First-principles data

Compound	Case	Theory	Remark	Result
O_i defect in amorphous In-Ga-Zn oxide, cation ratio In:Ga:Zn = 5:1:3	at a site where it rests at charge 0 as a peroxide ion, with O bonded to Ga at 1.92 Å, In at 2.46 Å, In at 2.61 Å, and O bonded to Zn at 2.11 Å, In at 2.15 Å	HSE06	a learned potential made the glass; not checked against measurements, and a related check on crystals missed; a single hole may be bound too weakly; one site in one model	E_CBM - E(0/−) 0.60 eV; E_CBM - E(−/2−) 0.92 eV; E(0/−) - E_VBM 1.46 eV; E(−/2−) - E_VBM 1.13 eV
reaction CH2F(g) + e⁻ → CHF(g) + H⁻(g)	-	CCSD(T)//ωB97X-D3(BJ)	not checked against measurements	thermochemical threshold at 0 K 3.27 eV